Simulation summary

* the gas-phase ion-pair formation e⁻ + AlCl2(PH3) → AlCl(PH3)⁺ + Cl⁻ + e⁻: r2SCAN-D4//ωB97X-D3(BJ) (remark: not checked against measurements) thermodynamic energy threshold E_thr at 0 K 7.50 eV